Ti₂WC₂ (titanium tungsten carbide) (space group R3m, no. 160)
functional: PET-OMat-S (machine-learned potential)
ΔH_f: -0.65 eV/atom

AgBO2 (space group Cc)
functional: DFT (PBEsol)
ΔH_f: -1.50 eV/atom

WPtAgAl (space group F-43m)
functional: WC
ΔH_f: 0.24 eV/atom

Cu1 Ge1 Hg1 Na1 S1 Se3 (space group P1, no. 1)
functional: MS2
remark: doubtful: it includes the strain energy of another functional's geometry
ΔH_f: -0.40 eV/atom

SrAuPtSi₂ (strontium gold platinum silicide) (space group I-4m2, no. 119)
functional: DFT (PBEsol)
ΔH_f: -0.70 eV/atom

Hg5 S1 Se1 Te3 (space group Cm, no. 8)
functional: r2SCAN meta-GGA
ΔH_f: -0.20 eV/atom

Cd1 Li2 Se2 Si1 Te2 (space group Fmm2, no. 42)
functional: PET-MAD-S 1.6+D3(BJ) (machine-learned potential)
ΔH_f: -0.79 eV/atom

intermetallic TiNbWAl (space group I4/mmm, no. 139)
functional: rMS-RPBEl
ΔH_f: -0.22 eV/atom

Ti4GaSiC2 (space group P-6m2)
functional: r2SCAN meta-GGA
ΔH_f: -0.89 eV/atom

Ti2Ru3Ga (space group P4/mmm)
functional: r2SCAN meta-GGA
ΔH_f: -0.74 eV/atom

Zr2TiSSe5 (space group Cm)
functional: HSE06+D3(BJ)
ΔH_f: -1.50 eV/atom

LaTi2CoIr (space group Cmcm)
functional: vdW-DF-cx
remark: doubtful: it includes the strain energy of another functional's geometry
ΔH_f: -0.52 eV/atom